Computed values

bare InP(110), reaction AlMe3 → AlMe2* + Me* (dissociative adsorption), 1.47 nm² cell by RPBE//r2SCAN+rVV10 (remark: not checked against measurements) → reactant adsorption energy (negative if bound) -0.22 eV, energy of reaction, from isolated reactants to product -0.08 eV, energy of reaction from isolated reactants to product, at the best site identified -0.37 eV
β-phase Si$_{3}$N$_{4}$(0001) with mixed surface termination, 6.0 NH$_{2}$ plus 6.0 NH per nm², etch step (*N)2SiF2 + HCl(g) → (*N)SiClF2 + *NH (HCl breaking the Si-N back bond; once the site has reacted with 1 HF; the site also has a dative bond to *NH2), lateral cell area of 1.50 nm² by ωB97M-V//r2SCAN+rVV10 (remark: not checked against measurements; a proton is already shared or passed in the adsorbed state) → reactant adsorption energy before reaction (negative means binding) -0.91 eV
α-cristobalite SiO2(101) with 4.9 single silanols per nm², reaction O-ZrI3* + H2O → O-ZrI2(OH)* + HI (co-reactant's ligand exchange; following O-H* + ZrI4 → O-ZrI3* + HI; the grafted Zr is bonded to one O and one OH of the surface), 1.63 nm² cell by RPBE//r2SCAN+rVV10 (remark: not checked against measurements; includes a rearrangement of the surface) → E$_{ads}$ before reaction (negative = bound) -0.73 eV
H-Si(110) surface with each top Si atom singly terminated, etch step (*Si)(*SiH)2Si• + NF3(g) → (*Si)(*SiH)2SiF + NF2(g) (the dangling bond taking F from NF3), periodic slab with a lateral area of 1.25 nm² by HSE06-D3(BJ)//r2SCAN+rVV10 with a ωB97M-V cluster correction (remark: not checked against measurements) → E$_{ads}$ of the reactant (negative if bound) -0.09 eV, energy of reaction for infinitely separated reactants and products -3.30 eV, ΔE$_{rxn}$ from isolated reactants to adsorbed products (before desorption) -3.41 eV, desorption energy of the gas-phase product 0.11 eV